Relaxed structures from a DFT study of these cases:
- W on Ga's site with added F near the interface of amorphous HfO2 on amorphous InGaZnO4
- W on Ga's site near the interface of amorphous HfO2 on amorphous InGaZnO4

They can include metastable forms and reference structures, such as a clean host or a free molecule. Learned potentials proposed many of the starting structures, and made any amorphous part.

A periodic cell (FGa19Hf40In20O160WZn20, charge +3, net moment 1 μB), relaxed in r2SCAN:
261
Lattice="11 0 0 0 11 0 0 0 26.3517" pbc="T T T"
O 7.904 1.011 0.06
O 6.074 8.374 0.099
In 1.749 9.293 0.237
O 4.403 5.676 0.447
O 5.209 0.064 0.476
Ga 0.885 4.324 0.721
O 3.458 8.245 0.681
In 9.553 2.139 0.886
O 10.384 5.567 0.853
Zn 5.249 2.004 0.998
O 0.234 7.93 1.138
O 7.63 9.745 1.544
Zn 6.98 7.467 1.587
O 7.189 5.403 1.685
In 4.871 9.541 1.829
In 9.706 9.538 1.849
In 1.904 1.022 1.891
O 0.767 10.264 1.854
O 0.777 2.821 1.98
O 1.843 5.341 2.016
Zn 7.277 0.569 2.063
O 3.675 2.139 2.196
Ga 9.013 5.482 2.19
In 3.643 6.573 2.188
O 8.787 7.421 2.296
O 6.627 2.394 2.373
Ga 0.67 6.762 2.507
O 9.27 0.832 2.622
O 9.241 3.642 2.612
O 5.359 7.71 2.79
O 3.23 10.426 2.834
Zn 2.957 3.756 2.893
Zn 6.187 4.19 2.867
O 2.022 7.793 3.169
O 5.86 10.832 3.408
O 4.524 4.857 3.492
O 10.456 5.907 3.638
Ga 1.654 9.594 3.554
Zn 4.259 0.932 3.694
Zn 8.163 2.441 3.81
In 0.113 3.833 3.761
O 10.315 9.256 3.923
O 1.244 0.586 4.072
In 10.198 0.351 4.531
In 9.088 7.575 4.49
O 1.995 3.925 4.601
O 7.634 5.951 4.579
In 5.774 7.095 4.737
Ga 6.837 10.328 4.846
O 3.682 6.734 5.037
O 7.253 8.595 5.031
O 10.194 2.588 5.135
O 6.829 3.219 5.053
O 8.178 0.629 5.198
O 3.768 1.723 5.393
O 2.046 9.392 5.443
In 3.649 4.698 5.566
Ga 7.257 4.761 5.93
In 2.026 0.617 6.034
Zn 5.479 2.137 6.007
Ga 2.986 7.972 6.137
O 5.993 0.083 6.343
O 5.606 5.485 6.401
O 9.923 7.502 6.443
O 10.949 10.739 6.447
Zn 0.38 8.794 6.631
O 4.717 8.484 6.747
Ga 10.683 3.007 6.85
Ga 7.783 1.006 7.01
O 0.133 4.721 7.294
O 8.345 4.899 7.427
O 1.822 7.408 7.438
Ga 4.839 10.174 7.433
Ga 9.825 6.033 7.484
O 1.052 1.906 7.557
O 3.216 4.241 7.628
O 9.243 2.166 7.727
O 6.525 2.271 7.679
Zn 5.53 6.967 7.687
O 3.109 10.758 7.694
Zn 1.75 5.578 8.06
O 8.426 10.644 8.07
In 10.422 0.373 8.363
Zn 2.252 2.66 8.815
O 7.05 7.351 8.781
O 0.63 9.542 8.787
In 7.898 3.414 8.931
O 5.609 10.463 9.086
Ga 4.363 4.452 9.176
O 4.469 6.317 9.168
O 10.307 6.525 9.248
In 7.549 9.246 9.227
Ga 2.379 9.921 9.176
Zn 5.64 1.428 9.31
O 4.096 2.617 9.572
Ga 10.915 8.211 9.874
O 3.691 8.758 9.89
O 6.178 4.427 9.965
O 2.307 5.285 10.016
O 10.316 0.807 10.332
O 7.252 1.865 10.307
Ga 3.112 6.96 10.438
O 9.295 8.892 10.417
O 2.869 0.011 10.586
In 6.298 6.517 10.572
O 1.565 2.611 10.731
O 8.988 3.882 10.692
Ga 9.644 5.607 10.73
O 1.417 7.853 10.918
O 6.261 9.018 11.074
W 4.673 9.946 11.104
O 5.136 0.666 11.427
In 8.567 0.724 11.416
Zn 0.868 0.706 11.473
O 8.194 6.417 11.506
In 3.476 1.996 11.58
Ga 1.651 4.316 11.552
Zn 6.841 3.351 11.704
O 4.514 6.731 11.745
O 0.02 5.183 11.869
O 3.445 4.035 12.141
In 8.734 8.322 12.437
In 9.779 3.302 12.674
O 4.04 9.441 12.706
O 1.016 10.116 12.689
Ga 1.199 8.292 12.809
O 8.892 10.312 12.809
Ga 4.417 5.339 12.934
O 10.832 1.589 12.993
O 7.897 2.118 12.953
O 6.154 4.555 13.111
O 10.534 7.545 13.257
O 2.677 1.308 13.362
O 2.147 6.763 13.419
F 6.322 10.66 13.448
O 1.115 3.947 13.606
O 7.149 7.697 13.562
Zn 7.631 5.878 13.738
Zn 10.44 10.731 13.809
Zn 5.73 8.81 13.932
O 9.319 4.818 13.964
Zn 2.698 10.443 13.999
Hf 0.319 5.806 14.141
Hf 1.272 2.181 14.538
Hf 7.059 1.117 14.716
O 4.342 5.645 14.763
O 1.781 8.826 14.857
O 5.296 2.341 15.068
Hf 3.069 7.297 15.345
O 8.549 0.01 15.385
O 0.387 0.33 15.449
Hf 5.685 4.296 15.447
O 4.76 8.464 15.505
O 10.555 2.793 15.574
O 7.309 5.37 15.703
O 7.98 2.573 15.819
O 1.71 5.805 15.798
O 10.263 6.051 15.902
O 2.982 10.919 15.932
O 5.824 0.002 16.009
O 2.578 2.717 16.003
Hf 9.149 4.341 16.134
Hf 9.666 1.185 16.479
Hf 4.257 1.286 16.504
Hf 1.21 9.807 16.741
O 7.539 7.951 16.928
Hf 5.98 9.211 17.105
O 2.406 7.915 17.215
O 10.787 8.278 17.168
O 5.389 4.357 17.366
Hf 0.637 6.455 17.442
O 0.004 4.255 17.556
O 10.302 10.66 17.745
Hf 1.881 3.442 17.762
O 8.379 4.692 17.943
O 5.152 7.545 18.028
O 5.714 1.526 18.082
Hf 6.812 6.176 18.097
Hf 9.018 8.759 18.145
O 9.289 1.992 18.3
O 3.558 2.246 18.339
O 7.542 10.196 18.377
O 2.155 10.332 18.375
O 2.196 5.275 18.617
O 4.901 10.062 18.667
O 1.063 2.027 18.826
Hf 3.489 8.531 19.059
Hf 5.303 3.372 19.247
O 8.164 7.209 19.239
Hf 9.876 3.777 19.258
O 10.596 6.097 19.28
Hf 9.816 0.452 19.664
O 5.872 5.359 19.697
O 1.612 7.825 19.733
Hf 2.602 0.814 19.789
Hf 6.292 0.223 19.874
O 9.988 9.167 19.919
O 6.875 2.549 20.195
Hf 1.383 5.836 20.427
O 4.604 1.286 20.451
O 8.643 4.734 20.482
O 0.572 0.222 20.687
O 0.457 4.072 20.705
O 4.23 7.624 20.703
O 2.957 9.937 20.672
O 8.17 0.102 20.802
O 9.736 2.228 20.763
O 4.163 3.876 20.798
Hf 9.256 6.593 20.927
Hf 0.774 9.156 21.108
O 2.32 2.032 21.437
O 6.022 9.928 21.482
Hf 4.683 5.76 21.615
Hf 7.613 3.569 21.8
O 0.131 7.035 21.757
Hf 0.42 2.288 21.895
O 7.977 7.796 21.88
O 2.551 5.942 22.028
O 6.522 5.212 22.275
Hf 4.17 9.214 22.307
Hf 4.165 2.356 22.367
Hf 7.971 9.751 22.386
O 2.087 8.682 22.639
O 10.123 9.551 22.567
O 8.935 5.516 22.832
O 4.047 0.221 22.86
O 6.209 2.431 22.889
O 5.108 7.382 23.11
O 4.174 4.299 23.223
O 8.772 2.846 23.299
O 0.623 0.827 23.461
O 0.455 3.422 23.54
Hf 1.54 6.955 23.498
Hf 7.264 6.704 23.576
O 8.544 0.096 23.991
O 7.297 8.751 24.099
O 3.309 2.127 24.329
Hf 9.71 4.398 24.39
Hf 10.424 10.425 24.397
O 3.977 9.251 24.525
O 6.144 0.288 24.572
Hf 7.343 1.963 24.593
O 0.09 6.014 24.596
O 2.955 6.329 24.734
Hf 4.15 0.23 24.89
O 5.909 5.82 24.893
O 0.621 8.613 24.899
Hf 1.23 2.05 25.012
Hf 4.015 4.321 25.192
O 8.514 6.324 25.234
Hf 4.595 7.394 25.331
O 8.257 3.575 25.647
O 5.591 3.048 25.743
Hf 7.282 9.995 25.79
O 10.823 0.78 25.935
O 10.767 3.306 25.926
Hf 10.165 7.263 25.877
O 9.316 9.241 25.919
O 2.275 3.679 26.026
O 2.4 0.368 26.117
Zn 6.84 4.778 26.248

A periodic cell (FGa19Hf40In20O160WZn20, charge +4), relaxed in r2SCAN:
261
Lattice="11 0 0 0 11 0 0 0 26.3517" pbc="T T T"
O 7.848 1.01 0.111
O 6.047 8.395 0.139
In 1.722 9.301 0.229
O 4.398 5.706 0.449
O 5.18 0.096 0.472
Ga 0.878 4.344 0.717
O 3.433 8.254 0.679
In 9.522 2.177 0.879
O 10.379 5.595 0.882
Zn 5.211 2.048 0.993
O 0.203 7.958 1.137
Zn 6.961 7.491 1.617
O 7.591 9.777 1.585
O 7.167 5.412 1.711
In 4.831 9.554 1.814
In 9.705 9.566 1.846
In 1.88 1.042 1.883
O 0.763 10.282 1.86
Zn 7.237 0.604 2.035
O 0.766 2.848 1.986
O 1.843 5.364 2.003
O 3.655 2.152 2.194
Ga 8.999 5.503 2.208
In 3.638 6.587 2.227
O 6.641 2.415 2.334
O 8.76 7.45 2.289
Ga 0.654 6.776 2.49
O 9.233 0.842 2.623
O 9.227 3.66 2.618
O 5.344 7.744 2.812
Zn 2.931 3.766 2.898
O 3.225 10.443 2.853
Zn 6.209 4.197 2.956
O 2.001 7.814 3.155
O 5.872 10.898 3.372
O 4.504 4.848 3.482
O 10.433 5.938 3.634
Ga 1.639 9.61 3.56
Zn 4.231 0.951 3.697
Zn 8.195 2.447 3.843
In 0.097 3.856 3.767
O 10.289 9.278 3.916
O 1.226 0.605 4.077
In 9.081 7.6 4.512
In 10.191 0.358 4.552
O 1.973 3.949 4.604
O 7.614 5.995 4.571
In 5.752 7.155 4.779
Ga 6.835 10.369 4.826
O 6.79 3.284 4.981
O 3.648 6.738 5.001
O 7.253 8.641 5.01
O 10.168 2.619 5.141
O 8.169 0.668 5.201
O 3.752 1.748 5.387
O 2.022 9.401 5.44
In 3.633 4.71 5.576
Ga 7.245 4.799 5.92
In 2.011 0.631 6.043
Zn 5.473 2.157 5.986
Ga 2.958 7.97 6.116
O 5.973 0.092 6.319
O 5.589 5.515 6.383
O 9.906 7.524 6.465
O 10.936 10.753 6.473
O 4.721 8.461 6.698
Zn 0.364 8.81 6.685
Ga 10.659 3.043 6.865
Ga 7.784 1.006 7.028
O 0.106 4.749 7.349
O 8.338 4.913 7.408
O 1.82 7.433 7.449
Ga 4.835 10.151 7.401
Ga 9.804 6.073 7.537
O 1.03 1.927 7.557
O 6.521 2.288 7.632
O 3.196 4.261 7.632
O 9.229 2.178 7.73
Zn 5.503 6.959 7.716
O 3.103 10.734 7.672
Zn 1.745 5.597 8.082
O 8.425 10.655 8.103
In 10.421 0.414 8.401
Zn 2.23 2.654 8.827
O 7.067 7.316 8.768
O 0.597 9.565 8.829
In 7.869 3.441 8.917
O 5.617 10.426 9.048
Ga 4.322 4.444 9.214
O 4.456 6.309 9.185
In 7.561 9.21 9.223
Ga 2.37 9.889 9.15
Zn 5.623 1.406 9.252
O 10.278 6.606 9.296
O 4.081 2.582 9.53
O 3.689 8.721 9.831
O 6.153 4.422 9.963
O 2.32 5.245 10.043
Ga 10.912 8.275 9.992
O 7.214 1.875 10.252
O 10.267 0.917 10.367
Ga 3.1 6.946 10.466
O 9.277 8.988 10.504
In 6.315 6.5 10.582
O 2.883 10.955 10.566
O 8.959 3.921 10.658
O 1.572 2.544 10.76
Ga 9.647 5.631 10.761
O 1.442 7.851 10.968
O 6.255 8.95 11.049
W 4.666 9.899 11.048
In 8.475 0.654 11.33
O 5.172 0.601 11.369
Zn 0.808 0.682 11.542
In 3.498 1.907 11.538
Ga 1.686 4.252 11.586
O 8.207 6.456 11.55
Zn 6.824 3.319 11.695
O 4.518 6.714 11.757
O 0.02 5.105 11.864
O 3.536 3.952 12.072
In 8.78 8.389 12.526
O 0.564 10.014 12.529
In 9.777 3.232 12.576
O 4.038 9.37 12.645
O 7.925 2.099 12.882
Ga 4.455 5.279 12.89
Ga 1.184 8.334 12.894
O 8.572 10.425 12.925
O 10.873 1.607 13.138
O 6.193 4.558 13.081
O 2.756 1.083 13.301
O 10.533 7.472 13.272
O 2.112 6.737 13.439
O 1.27 3.915 13.546
F 6.075 10.718 13.572
Zn 7.713 5.83 13.702
O 7.247 7.685 13.677
Zn 5.748 8.739 13.765
Zn 10.348 10.755 13.875
O 9.402 4.692 13.979
Hf 0.319 5.723 14.112
Zn 3.112 10.394 14.212
Hf 1.488 2.141 14.484
Hf 7.365 0.939 14.672
O 4.322 5.597 14.712
O 1.892 8.885 14.752
O 5.661 2.289 15.102
Hf 3.05 7.197 15.296
O 4.737 8.404 15.348
Hf 5.683 4.268 15.416
O 8.958 10.929 15.383
O 0.676 0.326 15.481
O 7.35 5.255 15.635
O 8.452 2.432 15.696
O 1.703 5.701 15.811
O 2.908 2.69 15.853
O 0.128 2.831 15.892
O 10.262 6.05 15.866
O 3.354 10.815 16.086
O 6.16 10.959 16.078
Hf 9.189 4.324 16.177
Hf 9.996 1.205 16.541
Hf 4.53 1.323 16.567
Hf 1.269 9.759 16.747
Hf 5.848 9.117 16.927
O 7.498 8.067 16.958
O 2.391 7.894 17.148
O 10.794 8.286 17.148
O 5.407 4.319 17.349
Hf 0.609 6.439 17.433
Hf 1.773 3.4 17.477
O 10.883 4.367 17.632
O 10.457 10.644 17.817
O 8.303 4.688 17.942
O 5.047 7.445 17.93
O 5.805 1.508 18.149
Hf 6.743 6.155 18.166
Hf 9.037 8.787 18.161
O 9.338 2.025 18.288
O 3.473 2.324 18.292
O 2.236 10.285 18.369
O 1.043 2.005 18.643
O 2.108 5.183 18.552
O 7.925 10.419 18.606
O 5.078 9.945 18.664
Hf 3.498 8.523 19.047
Hf 5.207 3.292 19.192
O 8.101 7.225 19.223
Hf 9.813 3.833 19.297
O 10.579 6.142 19.312
Hf 9.636 0.471 19.639
Hf 2.531 0.866 19.704
O 5.814 5.348 19.72
O 1.643 7.796 19.715
Hf 6.299 0.277 19.836
O 9.97 8.94 19.994
O 6.814 2.547 20.214
O 4.531 1.288 20.423
Hf 1.372 5.781 20.38
O 8.602 4.82 20.529
O 0.47 0.211 20.616
O 0.412 4.046 20.715
O 4.245 7.637 20.701
O 2.937 9.951 20.653
O 9.643 2.259 20.765
O 4.123 3.865 20.798
Hf 9.255 6.721 20.909
O 8.105 0.192 20.97
Hf 0.771 9.153 21.068
O 2.246 2.014 21.406
O 5.968 9.948 21.514
Hf 4.66 5.745 21.598
Hf 7.565 3.561 21.764
O 0.148 7.03 21.767
Hf 0.347 2.256 21.874
O 7.892 7.83 21.888
O 2.54 5.943 21.997
Hf 4.105 2.359 22.325
O 6.493 5.204 22.309
Hf 4.147 9.22 22.271
Hf 7.905 9.784 22.425
O 2.059 8.693 22.637
O 10.057 9.561 22.595
O 4.019 0.244 22.843
O 6.154 2.438 22.906
O 8.938 5.613 22.867
O 5.075 7.379 23.122
O 4.14 4.302 23.213
O 8.709 2.882 23.298
O 0.585 0.819 23.462
O 0.396 3.406 23.527
Hf 1.511 6.955 23.455
Hf 7.248 6.716 23.565
O 8.496 0.108 24.064
O 7.249 8.748 24.143
O 3.254 2.124 24.302
Hf 9.683 4.414 24.373
Hf 10.398 10.423 24.396
O 3.948 9.274 24.523
O 6.105 0.298 24.576
Hf 7.283 1.993 24.581
O 0.075 6.023 24.61
O 2.939 6.334 24.73
Hf 4.107 0.247 24.882
O 5.865 5.827 24.902
O 0.58 8.631 24.904
Hf 1.184 2.07 24.999
Hf 3.987 4.345 25.172
O 8.468 6.319 25.276
Hf 4.558 7.423 25.315
O 5.564 3.069 25.732
O 8.235 3.569 25.666
Hf 7.254 10.008 25.785
O 10.778 0.817 25.944
O 10.747 3.35 25.928
Hf 10.137 7.266 25.883
O 2.263 3.683 26.019
O 9.279 9.253 25.96
O 2.368 0.376 26.116
Zn 6.84 4.815 26.258

A periodic cell (FGa19Hf40In20O160WZn20), relaxed in r2SCAN:
261
Lattice="11 0 0 0 11 0 0 0 26.3517" pbc="T T T"
O 7.826 1.051 0.077
O 6.004 8.393 0.118
In 1.702 9.307 0.214
O 4.348 5.697 0.436
O 5.155 0.084 0.461
Ga 0.83 4.337 0.71
O 3.405 8.261 0.671
In 9.502 2.152 0.882
O 10.33 5.578 0.859
Zn 5.217 2.02 1.002
O 0.193 7.943 1.121
O 7.575 9.77 1.545
Zn 6.939 7.498 1.599
O 7.14 5.422 1.701
In 4.822 9.561 1.818
In 9.663 9.573 1.842
O 0.731 10.275 1.837
In 1.851 1.039 1.878
O 0.717 2.84 1.972
O 1.804 5.36 1.988
Zn 7.247 0.596 2.086
O 3.622 2.156 2.176
Ga 8.963 5.502 2.209
In 3.608 6.593 2.191
O 8.755 7.449 2.284
O 6.572 2.41 2.402
Ga 0.629 6.772 2.485
O 9.258 0.813 2.596
O 9.183 3.651 2.634
O 5.317 7.738 2.798
O 3.183 10.449 2.826
Zn 2.912 3.773 2.878
Zn 6.17 4.217 2.934
O 1.972 7.813 3.145
O 5.808 10.852 3.404
O 4.47 4.874 3.477
O 10.419 5.922 3.624
Ga 1.604 9.612 3.55
Zn 4.214 0.958 3.687
In 0.068 3.844 3.772
Zn 8.103 2.475 3.86
O 10.288 9.291 3.915
O 1.194 0.624 4.055
O 7.613 5.999 4.546
In 9.07 7.608 4.491
In 10.156 0.375 4.556
O 1.957 3.967 4.575
In 5.74 7.183 4.768
Ga 6.792 10.381 4.853
O 6.737 3.326 5.044
O 3.632 6.785 4.994
O 7.246 8.655 4.987
O 8.113 0.725 5.149
O 10.151 2.611 5.155
O 3.735 1.768 5.37
O 2.006 9.422 5.423
In 3.624 4.761 5.54
Ga 7.234 4.85 5.938
In 1.983 0.67 6.024
Zn 5.431 2.172 6.047
Ga 2.956 8.011 6.127
O 5.951 0.11 6.349
O 5.616 5.646 6.396
O 9.922 7.519 6.42
O 10.947 10.799 6.475
O 4.708 8.523 6.691
Zn 0.335 8.845 6.683
Ga 10.633 3.032 6.885
Ga 7.773 1.012 7.019
O 0.128 4.754 7.238
O 8.339 4.959 7.415
O 1.789 7.445 7.416
Ga 9.838 6.072 7.499
Ga 4.828 10.181 7.461
O 1.018 1.948 7.571
O 3.218 4.298 7.561
O 3.079 10.787 7.634
O 6.516 2.276 7.669
Zn 5.608 7.101 7.747
O 9.197 2.195 7.756
O 8.46 10.549 7.866
Zn 1.74 5.607 8.037
In 10.341 0.401 8.44
Zn 2.204 2.68 8.843
O 0.565 9.537 8.817
O 7.05 7.615 8.888
In 7.834 3.493 8.964
Ga 4.332 4.526 9.136
O 4.413 6.418 9.094
Ga 2.312 10.004 9.107
O 10.389 6.532 9.243
O 5.445 10.508 9.153
Zn 5.587 1.462 9.313
O 4.046 2.656 9.518
In 7.654 9.481 9.513
O 6.146 4.593 9.765
O 3.596 8.806 9.793
O 2.356 5.257 9.967
Ga 0.036 8.171 9.998
O 10.174 0.892 10.429
O 7.068 2.096 10.376
Ga 3.137 6.971 10.406
O 9.211 3.882 10.508
O 2.618 0.064 10.569
In 6.356 6.56 10.563
O 1.513 2.623 10.742
Ga 9.712 5.629 10.743
O 9.467 8.741 10.665
O 1.52 7.782 11.023
W 4.52 9.905 11.093
In 8.229 0.46 11.28
O 5.992 8.89 11.339
O 5.055 0.602 11.441
Zn 0.757 0.533 11.481
In 3.406 1.921 11.526
Ga 1.718 4.309 11.528
O 8.222 6.326 11.567
O 4.53 6.693 11.718
Zn 6.713 3.179 11.896
O 0.104 5.196 11.871
O 3.565 3.974 12.007
In 9.825 3.081 12.41
O 3.667 9.415 12.588
O 0.589 9.948 12.61
In 8.976 8.41 12.66
O 8.004 2.008 12.877
Ga 4.408 5.303 12.89
Ga 1.319 8.316 12.944
O 0.02 1.579 13.146
O 6.153 4.534 13.074
O 8.626 10.446 13.125
O 2.908 1.084 13.389
O 10.674 7.445 13.395
O 1.405 3.915 13.502
O 2.22 6.719 13.505
Zn 7.822 5.741 13.568
Zn 5.904 8.659 13.613
F 6.077 10.649 13.629
O 7.429 7.622 13.725
O 9.504 4.552 13.896
Zn 10.472 10.776 13.939
Hf 0.374 5.646 14.091
Zn 3.216 10.377 14.324
Hf 1.6 2.161 14.449
Hf 7.599 0.775 14.672
O 4.323 5.54 14.721
O 1.934 8.874 14.864
O 5.822 2.25 15.081
O 4.775 8.325 15.132
Hf 5.717 4.22 15.357
Hf 3.088 7.154 15.362
O 7.404 5.169 15.494
O 9.222 10.876 15.51
O 0.89 0.328 15.597
O 8.637 2.341 15.68
O 1.724 5.616 15.84
O 10.268 5.984 15.815
O 3.045 2.658 15.852
O 0.283 2.851 15.872
Hf 9.187 4.282 16.119
O 3.856 10.651 16.134
O 6.459 10.943 16.132
Hf 10.194 1.241 16.637
Hf 4.717 1.357 16.571
Hf 5.678 9.2 16.794
Hf 1.148 9.644 16.792
O 7.361 8.131 16.971
O 2.293 7.831 17.185
O 10.678 8.211 17.15
O 5.457 4.322 17.305
Hf 1.822 3.383 17.432
Hf 0.553 6.37 17.408
O 10.86 4.316 17.626
O 4.905 7.441 17.79
O 8.274 4.725 17.869
O 10.457 10.593 17.893
Hf 6.659 6.193 18.113
Hf 8.936 8.801 18.148
O 5.895 1.551 18.161
O 9.328 2.022 18.31
O 3.496 2.356 18.305
O 2.253 10.263 18.288
O 1.045 1.895 18.454
O 2.075 5.173 18.555
O 5.082 9.925 18.657
O 7.934 10.451 18.684
Hf 3.461 8.522 19.027
Hf 5.223 3.303 19.187
O 8.03 7.23 19.192
Hf 9.752 3.86 19.278
O 10.54 6.117 19.291
Hf 2.534 0.867 19.644
Hf 9.569 0.491 19.664
O 5.74 5.406 19.666
O 1.601 7.809 19.731
Hf 6.262 0.276 19.834
O 9.911 8.844 20.003
O 6.816 2.619 20.241
O 4.527 1.301 20.415
Hf 1.329 5.785 20.365
O 8.543 4.858 20.485
O 0.424 0.208 20.592
O 2.912 9.975 20.618
O 0.393 4.028 20.667
O 4.209 7.645 20.671
O 9.613 2.288 20.778
O 4.123 3.872 20.795
Hf 9.211 6.755 20.868
O 8.056 0.232 21.019
Hf 0.709 9.159 21.062
O 2.22 2.016 21.34
O 5.943 9.929 21.506
Hf 4.615 5.76 21.587
Hf 7.567 3.614 21.8
O 0.097 7.002 21.765
Hf 0.331 2.261 21.859
O 7.874 7.83 21.896
O 2.498 5.947 21.978
Hf 4.091 2.361 22.31
O 6.443 5.238 22.268
Hf 4.11 9.245 22.26
Hf 7.845 9.787 22.435
O 2.015 8.697 22.605
O 10.039 9.56 22.573
O 3.971 0.243 22.843
O 8.862 5.535 22.85
O 6.128 2.474 22.904
O 5.026 7.402 23.103
O 4.093 4.31 23.209
O 8.701 2.855 23.318
O 0.562 0.821 23.439
Hf 1.478 6.96 23.444
O 0.38 3.412 23.508
Hf 7.203 6.712 23.564
O 8.475 0.093 24.051
O 7.206 8.75 24.145
O 3.224 2.14 24.294
Hf 9.641 4.419 24.378
Hf 10.365 10.421 24.382
O 3.903 9.278 24.516
O 6.082 0.303 24.555
Hf 7.262 1.998 24.591
O 0.042 6.024 24.593
O 2.898 6.345 24.711
Hf 4.085 0.256 24.864
O 5.846 5.834 24.883
O 0.563 8.628 24.886
Hf 1.162 2.067 24.982
Hf 3.951 4.344 25.17
O 8.454 6.348 25.246
Hf 4.535 7.42 25.305
O 8.184 3.611 25.648
O 5.522 3.063 25.738
Hf 7.221 10.023 25.801
O 10.765 0.799 25.92
O 10.706 3.325 25.916
Hf 10.113 7.274 25.873
O 9.264 9.252 25.931
O 2.212 3.692 26.005
O 2.343 0.387 26.103
Zn 6.772 4.817 26.26
